{"formula": "MnCa₂S₃", "sg": "P-3m1, no. 164", "xc": "LDA+U", "remark": "not the ground state", "direction-averaged hole mass m_h (harmonic mean) [m0]": 0.491, "largest local magnetic moment (spin contribution) [μB]": 4.598}